Relaxed structures from a DFT study of the etch step CHF3(g) → CF2 (near the surface, with no covalent bond to it) + F (on 1 Al) + H (on 1 O) (CHF3 breaking its C-F bond) on bare amorphous Al2O3

They can include metastable forms, forms that only their symmetry keeps from distorting, and reference structures, such as a clean host or a free molecule. Many lattices were held, and may come from another functional. Learned potentials proposed many of the starting structures, and made any amorphous part.

A slab (36 Al, 1 C, 3 F, 7 H and 57 O atoms), relaxed in r2SCAN+rVV10 with the first 52 atoms held:
104
Lattice="10.3634 0 0 -0.0736 10.699 0 0 0 27.5" pbc="T T F"
H 0.559 4.656 6
H 9.607 0.713 6.199
H 5.632 10.403 6.731
O 0.467 5.129 6.829
O 9.748 10.666 6.761
H 9.216 6.821 7.071
O 5.081 10.394 7.52
H 5.85 3.325 7.611
H 1.074 0.032 7.696
O 8.667 6.339 7.703
O 9.895 2.857 7.856
O 7.309 9.059 7.923
O 7.394 1.112 8.008
O 5.21 2.731 8.013
O 2.407 3.369 8.13
Al 9.449 4.684 8.081
Al 1.776 5.05 8.104
O 2.843 6.349 8.106
Al 8.641 10.293 8.097
O 1.708 0.529 8.281
Al 1.059 2.227 8.485
Al 5.694 1.061 8.626
O 7.882 4.029 8.639
O 9.609 8.793 8.656
Al 8.473 2.212 8.85
Al 5.698 9.097 8.78
Al 8.071 7.672 8.858
O 3.776 9.044 9.201
Al 3.864 3.176 9.336
O 0.419 4.942 9.326
O 9.387 0.712 9.424
Al 3.141 7.388 9.432
O 4.031 1.361 9.509
O 6.329 7.542 9.528
Al 2.936 10.63 9.5
O 5.972 10.427 9.972
Al 6.879 4.149 10.114
O 0.801 2.328 10.245
O 5.134 4.168 10.174
Al 10.305 8.272 10.16
O 1.593 7.613 10.329
O 9.011 7.104 10.36
O 7.605 2.534 10.503
O 2.728 4.054 10.619
Al 0.226 0.58 10.739
O 4.096 6.629 10.674
Al 0.954 4.024 10.781
O 1.936 10.629 10.955
O 7.274 5.504 11.122
Al 5.875 6.843 11.183
O 9.971 9.604 11.252
Al 4.009 4.947 11.604
Al 5.887 10.11 11.678
Al 8.947 6.033 11.778
Al 8.095 1.829 11.995
O 10.147 4.616 11.998
Al 1.828 7.175 12.052
O 6.289 8.393 12.145
O 9.778 1.37 12.177
O 7.252 0.367 12.474
O 0.101 7.342 12.502
O 4.397 10.54 12.542
O 2.456 5.628 12.62
O 5.207 5.949 12.648
O 4.571 3.482 12.7
Al 2.525 10.355 12.696
O 2.539 8.513 12.932
Al 10.09 9.023 12.926
O 2.343 1.489 13.221
O 7.579 2.8 13.412
Al 0.594 1.374 13.522
O 8.524 5.811 13.501
O 0.766 10.315 13.551
Al 3.495 2.63 13.83
Al 5.92 3.272 13.849
Al 6.899 8.343 13.823
O 8.54 9.05 13.78
Al 9.89 4.636 13.879
Al 7.79 10.623 14.134
O -0.004 2.882 14.19
Al 4.846 0.046 14.321
Al 2.386 5.383 14.389
Al 5.118 6.059 14.37
O 5 1.808 14.512
O 6.271 9.862 14.588
O 0.702 5.578 14.809
Al 2.682 8.371 14.753
Al 8.723 2.625 14.862
O 2.96 3.867 14.862
O 6.084 4.656 14.924
O 3.523 6.707 14.899
O 6.447 7.081 14.862
O 3.412 9.927 14.937
Al 7.718 5.733 15.135
O 8.678 0.965 15.176
O 8.688 4.222 15.448
O 1.162 8.154 15.517
Al 0.055 6.915 15.795
O 8.773 6.759 16.118
H 9.454 4.945 17.493
F 0.723 6.165 17.512
F 0.829 4.016 17.933
C 0.016 5.041 18.064
F 10.213 5.332 19.337

A slab (36 Al, 1 C, 3 F, 7 H and 57 O atoms), relaxed in r2SCAN+rVV10 with the first 52 atoms held:
104
Lattice="10.3634 0 0 -0.0736 10.699 0 0 0 27.5" pbc="T T F"
H 0.559 4.656 6
H 9.607 0.713 6.199
H 5.632 10.403 6.731
O 0.467 5.129 6.829
O 9.748 10.666 6.761
H 9.216 6.821 7.071
O 5.081 10.394 7.52
H 5.85 3.325 7.611
H 1.074 0.032 7.696
O 8.667 6.339 7.703
O 9.895 2.857 7.856
O 7.309 9.059 7.923
O 7.394 1.112 8.008
O 5.21 2.731 8.013
O 2.407 3.369 8.13
Al 9.449 4.684 8.081
Al 1.776 5.05 8.104
O 2.843 6.349 8.106
Al 8.641 10.293 8.097
O 1.708 0.529 8.281
Al 1.059 2.227 8.485
Al 5.694 1.061 8.626
O 7.882 4.029 8.639
O 9.609 8.793 8.656
Al 8.473 2.212 8.85
Al 5.698 9.097 8.78
Al 8.071 7.672 8.858
O 3.776 9.044 9.201
Al 3.864 3.176 9.336
O 0.419 4.942 9.326
O 9.387 0.712 9.424
Al 3.141 7.388 9.432
O 4.031 1.361 9.509
O 6.329 7.542 9.528
Al 2.936 10.63 9.5
O 5.972 10.427 9.972
Al 6.879 4.149 10.114
O 0.801 2.328 10.245
O 5.134 4.168 10.174
Al 10.305 8.272 10.16
O 1.593 7.613 10.329
O 9.011 7.104 10.36
O 7.605 2.534 10.503
O 2.728 4.054 10.619
Al 0.226 0.58 10.739
O 4.096 6.629 10.674
Al 0.954 4.024 10.781
O 1.936 10.629 10.955
O 7.274 5.504 11.122
Al 5.875 6.843 11.183
O 9.971 9.604 11.252
Al 4.009 4.947 11.604
Al 5.888 10.112 11.676
Al 8.964 6.045 11.777
Al 8.096 1.83 11.995
O 10.147 4.612 12.008
Al 1.827 7.171 12.044
O 6.286 8.393 12.143
O 9.778 1.381 12.174
O 7.25 0.369 12.479
O 0.097 7.328 12.471
O 4.399 10.545 12.538
O 2.452 5.627 12.626
O 4.58 3.474 12.682
O 5.203 5.953 12.652
Al 2.525 10.364 12.687
O 2.542 8.522 12.896
Al 10.111 9.004 12.951
O 2.345 1.507 13.208
O 7.583 2.808 13.409
Al 0.599 1.385 13.51
O 8.543 5.85 13.508
O 0.77 10.332 13.536
Al 3.501 2.637 13.82
Al 5.917 3.255 13.833
Al 6.897 8.339 13.814
O 8.538 9.046 13.785
Al 9.903 4.644 13.891
Al 7.785 10.62 14.137
O -0.004 2.88 14.202
Al 4.839 0.04 14.317
Al 2.379 5.389 14.397
Al 5.087 6.065 14.37
O 5 1.803 14.506
O 6.262 9.85 14.588
Al 2.641 8.384 14.714
Al 8.724 2.63 14.872
O 3.014 3.893 14.852
O 6.07 4.652 14.902
O 0.705 5.551 14.852
O 3.504 6.73 14.898
O 6.45 7.067 14.861
O 3.389 9.931 14.916
Al 7.665 5.674 15.056
O 8.64 0.974 15.193
O 1.059 8.157 15.329
O 8.677 4.244 15.421
Al 0.203 6.839 15.986
O 8.763 6.787 16.095
H 8.578 6.779 17.075
F 0.604 6.466 17.582
C 8.956 6.48 18.891
F 9.166 5.294 19.374
F 9.428 7.316 19.762

A slab (36 Al, 1 C, 3 F, 7 H and 57 O atoms), relaxed in r2SCAN+rVV10 with the first 52 atoms held:
104
Lattice="10.3634 0 0 -0.0736 10.699 0 0 0 27.5" pbc="T T F"
H 0.559 4.656 6
H 9.607 0.713 6.199
H 5.632 10.403 6.731
O 0.467 5.129 6.829
O 9.748 10.666 6.761
H 9.216 6.821 7.071
O 5.081 10.394 7.52
H 5.85 3.325 7.611
H 1.074 0.032 7.696
O 8.667 6.339 7.703
O 9.895 2.857 7.856
O 7.309 9.059 7.923
O 7.394 1.112 8.008
O 5.21 2.731 8.013
O 2.407 3.369 8.13
Al 9.449 4.684 8.081
Al 1.776 5.05 8.104
O 2.843 6.349 8.106
Al 8.641 10.293 8.097
O 1.708 0.529 8.281
Al 1.059 2.227 8.485
Al 5.694 1.061 8.626
O 7.882 4.029 8.639
O 9.609 8.793 8.656
Al 8.473 2.212 8.85
Al 5.698 9.097 8.78
Al 8.071 7.672 8.858
O 3.776 9.044 9.201
Al 3.864 3.176 9.336
O 0.419 4.942 9.326
O 9.387 0.712 9.424
Al 3.141 7.388 9.432
O 4.031 1.361 9.509
O 6.329 7.542 9.528
Al 2.936 10.63 9.5
O 5.972 10.427 9.972
Al 6.879 4.149 10.114
O 0.801 2.328 10.245
O 5.134 4.168 10.174
Al 10.305 8.272 10.16
O 1.593 7.613 10.329
O 9.011 7.104 10.36
O 7.605 2.534 10.503
O 2.728 4.054 10.619
Al 0.226 0.58 10.739
O 4.096 6.629 10.674
Al 0.954 4.024 10.781
O 1.936 10.629 10.955
O 7.274 5.504 11.122
Al 5.875 6.843 11.183
O 9.971 9.604 11.252
Al 4.009 4.947 11.604
Al 5.857 10.116 11.681
Al 8.92 6.035 11.781
O 10.167 4.668 11.924
Al 8.087 1.837 11.998
Al 1.837 7.178 12.06
O 9.768 1.377 12.173
O 6.26 8.401 12.173
O 7.255 0.356 12.435
O 0.089 7.305 12.509
O 2.452 5.626 12.641
O 5.214 5.937 12.634
O 4.375 10.552 12.575
O 4.514 3.465 12.714
Al 2.471 10.381 12.715
Al 10.094 8.991 12.914
O 2.525 8.519 12.958
O 2.229 1.471 13.327
O 7.526 2.76 13.446
O 8.56 5.643 13.538
O 0.745 10.266 13.56
Al 0.417 1.318 13.668
Al 10.074 4.708 13.724
O 8.544 9.022 13.753
Al 3.43 2.609 13.855
Al 5.863 3.257 13.875
Al 6.891 8.374 13.855
O 10.333 3.016 14.145
Al 7.876 10.635 14.051
Al 4.86 0.047 14.353
Al 2.438 5.391 14.422
Al 5.153 6.074 14.355
O 4.953 1.805 14.54
O 6.35 9.943 14.616
O 9.053 0.984 14.845
Al 8.722 2.708 14.849
O 0.745 5.593 14.822
O 6.499 7.064 14.849
Al 2.702 8.366 14.784
O 2.94 3.856 14.898
O 6.041 4.653 14.914
O 3.564 6.713 14.9
O 3.488 9.876 15.016
Al 7.737 5.633 15.199
O 1.201 8.136 15.581
O 8.456 4.08 15.784
Al 0.091 6.897 15.852
O 8.804 6.722 16.094
H 9.576 4.703 17.314
F 0.717 6.11 17.526
C 0.01 4.943 18.032
F 0.938 4.015 18.134
F 9.955 5.298 19.226

A slab (36 Al, 1 C, 3 F, 7 H and 57 O atoms), relaxed in r2SCAN+rVV10 with the first 52 atoms held:
104
Lattice="10.3634 0 0 -0.0736 10.699 0 0 0 27.5" pbc="T T F"
H 0.559 4.656 6
H 9.607 0.713 6.199
H 5.632 10.403 6.731
O 0.467 5.129 6.829
O 9.748 10.666 6.761
H 9.216 6.821 7.071
O 5.081 10.394 7.52
H 5.85 3.325 7.611
H 1.074 0.032 7.696
O 8.667 6.339 7.703
O 9.895 2.857 7.856
O 7.309 9.059 7.923
O 7.394 1.112 8.008
O 5.21 2.731 8.013
O 2.407 3.369 8.13
Al 9.449 4.684 8.081
Al 1.776 5.05 8.104
O 2.843 6.349 8.106
Al 8.641 10.293 8.097
O 1.708 0.529 8.281
Al 1.059 2.227 8.485
Al 5.694 1.061 8.626
O 7.882 4.029 8.639
O 9.609 8.793 8.656
Al 8.473 2.212 8.85
Al 5.698 9.097 8.78
Al 8.071 7.672 8.858
O 3.776 9.044 9.201
Al 3.864 3.176 9.336
O 0.419 4.942 9.326
O 9.387 0.712 9.424
Al 3.141 7.388 9.432
O 4.031 1.361 9.509
O 6.329 7.542 9.528
Al 2.936 10.63 9.5
O 5.972 10.427 9.972
Al 6.879 4.149 10.114
O 0.801 2.328 10.245
O 5.134 4.168 10.174
Al 10.305 8.272 10.16
O 1.593 7.613 10.329
O 9.011 7.104 10.36
O 7.605 2.534 10.503
O 2.728 4.054 10.619
Al 0.226 0.58 10.739
O 4.096 6.629 10.674
Al 0.954 4.024 10.781
O 1.936 10.629 10.955
O 7.274 5.504 11.122
Al 5.875 6.843 11.183
O 9.971 9.604 11.252
Al 4.009 4.947 11.604
Al 5.887 10.109 11.677
Al 8.946 6.033 11.778
Al 8.095 1.827 11.993
O 10.149 4.617 11.998
Al 1.829 7.175 12.051
O 6.288 8.393 12.145
O 9.778 1.371 12.177
O 7.252 0.366 12.473
O 0.101 7.341 12.503
O 4.398 10.541 12.541
O 2.455 5.628 12.622
O 5.207 5.948 12.647
O 4.568 3.483 12.701
Al 2.525 10.356 12.698
O 2.54 8.513 12.931
Al 10.091 9.022 12.927
O 2.342 1.491 13.222
O 7.577 2.801 13.409
Al 0.592 1.374 13.523
O 8.525 5.805 13.501
O 0.765 10.315 13.55
Al 3.493 2.632 13.831
Al 5.918 3.273 13.848
Al 6.899 8.343 13.823
O 8.54 9.049 13.778
Al 9.895 4.639 13.877
Al 7.792 10.622 14.133
O -0.004 2.885 14.189
Al 4.847 0.048 14.319
Al 2.387 5.386 14.391
Al 5.12 6.059 14.369
O 5 1.809 14.513
O 6.271 9.863 14.589
O 0.703 5.576 14.817
Al 2.685 8.371 14.75
Al 8.721 2.625 14.854
O 2.959 3.868 14.864
O 6.086 4.656 14.924
O 3.525 6.708 14.898
O 6.447 7.082 14.861
O 3.41 9.93 14.93
Al 7.719 5.733 15.138
O 8.685 0.965 15.17
O 8.687 4.218 15.453
O 1.165 8.154 15.514
Al 0.058 6.918 15.802
O 8.775 6.763 16.111
H 9.654 4.723 17.282
F 0.713 6.18 17.516
C 0.001 5.046 18.049
F 0.936 4.161 18.325
F 9.804 5.476 19.158

A slab (36 Al, 1 C, 3 F, 7 H and 57 O atoms), relaxed in r2SCAN+rVV10 with the first 52 atoms held:
104
Lattice="10.3634 0 0 -0.0736 10.699 0 0 0 27.5" pbc="T T F"
H 0.559 4.656 6
H 9.607 0.713 6.199
H 5.632 10.403 6.731
O 0.467 5.129 6.829
O 9.748 10.666 6.761
H 9.216 6.821 7.071
O 5.081 10.394 7.52
H 5.85 3.325 7.611
H 1.074 0.032 7.696
O 8.667 6.339 7.703
O 9.895 2.857 7.856
O 7.309 9.059 7.923
O 7.394 1.112 8.008
O 5.21 2.731 8.013
O 2.407 3.369 8.13
Al 9.449 4.684 8.081
Al 1.776 5.05 8.104
O 2.843 6.349 8.106
Al 8.641 10.293 8.097
O 1.708 0.529 8.281
Al 1.059 2.227 8.485
Al 5.694 1.061 8.626
O 7.882 4.029 8.639
O 9.609 8.793 8.656
Al 8.473 2.212 8.85
Al 5.698 9.097 8.78
Al 8.071 7.672 8.858
O 3.776 9.044 9.201
Al 3.864 3.176 9.336
O 0.419 4.942 9.326
O 9.387 0.712 9.424
Al 3.141 7.388 9.432
O 4.031 1.361 9.509
O 6.329 7.542 9.528
Al 2.936 10.63 9.5
O 5.972 10.427 9.972
Al 6.879 4.149 10.114
O 0.801 2.328 10.245
O 5.134 4.168 10.174
Al 10.305 8.272 10.16
O 1.593 7.613 10.329
O 9.011 7.104 10.36
O 7.605 2.534 10.503
O 2.728 4.054 10.619
Al 0.226 0.58 10.739
O 4.096 6.629 10.674
Al 0.954 4.024 10.781
O 1.936 10.629 10.955
O 7.274 5.504 11.122
Al 5.875 6.843 11.183
O 9.971 9.604 11.252
Al 4.009 4.947 11.604
Al 5.878 10.108 11.68
Al 8.928 6.027 11.762
Al 8.122 1.817 11.985
O 10.138 4.651 11.969
Al 1.863 7.184 12.055
O 9.794 1.329 12.205
O 6.284 8.393 12.157
O 7.269 0.35 12.436
O 0.144 7.354 12.535
O 2.468 5.626 12.619
O 5.213 5.941 12.641
O 4.398 10.533 12.574
O 4.557 3.47 12.705
Al 2.512 10.363 12.684
O 2.593 8.51 12.949
Al 10.096 9.023 12.902
O 2.316 1.452 13.241
O 7.56 2.76 13.416
O 8.534 5.858 13.493
O 0.791 10.251 13.573
Al 0.549 1.319 13.67
Al 3.473 2.601 13.826
Al 9.903 4.67 13.849
Al 6.906 8.35 13.836
O 8.559 9.028 13.77
Al 5.904 3.254 13.857
O 0.015 2.958 14.092
Al 7.848 10.628 14.07
Al 4.863 0.034 14.355
Al 2.404 5.36 14.385
Al 5.135 6.046 14.363
O 4.989 1.798 14.526
O 6.332 9.904 14.598
Al 8.774 2.656 14.805
O 0.722 5.612 14.785
Al 2.746 8.34 14.762
O 2.956 3.844 14.863
O 6.097 4.649 14.916
O 3.541 6.676 14.901
O 6.445 7.084 14.867
O 8.936 0.955 14.965
O 3.491 9.867 15.039
Al 7.728 5.735 15.142
O 8.702 4.242 15.399
Al 0.01 6.99 15.605
O 1.229 8.153 15.592
F 1.251 1.332 15.796
O 8.784 6.821 16.079
H 1.037 10.068 16.326
C 1.179 0.356 16.791
F 2.268 0.507 17.53
F 0.114 0.658 17.532
